r2SCAN+rVV10 run on free-standing (111) slab of monoclinic (P21/c) Hf0.5Zr0.5O2 with 4 cation layers, alternating Hf and Zr planes, bare surfaces (remark: not checked against measurements; the k-mesh can miss a band edge) finished: E_vac − E_CBM(bulk) averaged over both faces = 3.03 eV
HSE06 on r2SCAN+rVV10 geometries run on slab model of the tetragonal HfO2 (001) surface (P42/nmc, free-standing, 2 cation layers), indices referred to a 3.6 × 3.6 × 5.2 Å cell, in-plane lattice parameters optimized, as-cut areas used, clean surfaces, symmetry-constrained (remark: not checked against measurements; keeps its phase only while its symmetry is held; the k-mesh can miss a band edge) finished: E_vac − E_CBM(bulk) averaged over both faces = 2.60 eV